DFT results

Within r²SCAN, amorphous (TiO2)0.89(SiO2)0.11 (remark: a learned potential made the glass) is found to have a dielectric constant κ (static) of 26.3. Within r²SCAN, amorphous La0.64Zr0.36O1.44N0.16 (remark: a learned potential made the glass) is found to have a dielectric constant κ (static) of 25.2. amorphous Si0.72La0.28O1.471N0.26 was studied in r²SCAN (remark: a learned potential made the glass), where its dielectric constant κ (static) equals 9.94. Within r²SCAN, amorphous (ZnO)0.54(SnO2)0.46 (remark: a learned potential made the glass) is found to have a dielectric constant κ (static) of 14.3. Within r²SCAN, amorphous Hf0.7Si0.3O0.8N0.8 (remark: a learned potential made the glass) is found to have a dielectric constant κ (static) of 18.9. Within r²SCAN, amorphous Al69Zn31 oxide (remark: a learned potential made the glass) is found to have a dielectric constant κ (static) of 10.1. Within r²SCAN, amorphous Si45Al35B20 oxynitride with 30% N (remark: a learned potential made the glass) is found to have a dielectric constant κ (static) of 6.48. amorphous SiO1.854N0.098 was studied in r²SCAN (remark: a learned potential made the glass), where its dielectric constant κ (static) equals 4.09. amorphous Al0.51Si0.49O0.819N0.618 was studied in r²SCAN (remark: a learned potential made the glass), where its dielectric constant κ (static) equals 7.41. amorphous (SiO2)0.883(Al2O3)0.073(B2O3)0.045 was studied in r²SCAN (remark: a learned potential made the glass), where its dielectric constant κ (static) equals 3.98. amorphous Ag18Ge20S62 was studied in r²SCAN (remark: a learned potential made the glass), where its dielectric constant κ (static) equals 9.99. amorphous Ge25Te40Se35 was studied in r²SCAN (remark: a learned potential made the glass), where its dielectric constant κ (static) equals 15.0. Within r²SCAN, amorphous (La2O3)0.333(HfO2)0.533(PbO)0.133 (remark: a learned potential made the glass) is found to have a dielectric constant κ (static) of 23.3. Within r²SCAN, amorphous (SiO2)0.923(B2O3)0.026(ZrO2)0.051 (remark: a learned potential made the glass) is found to have a dielectric constant κ (static) of 4.11. amorphous N37C35Si28 at 3.314 g/cm³ was studied in r²SCAN (remark: a learned potential made the glass), where its dielectric constant κ (static) equals 10.6. amorphous (Ta2O5)0.274(TiO2)0.369(HfO2)0.293(ZrO2)0.064 was studied in r²SCAN (remark: a learned potential made the glass), where its dielectric constant κ (static) equals 21.1.